Simulation summary

LDA predicts that NbSe2Br2 (C2/m, monoclinic) (+3.6% biaxial strain parallel to (001)) has a calculated energy gap of 0.43 eV.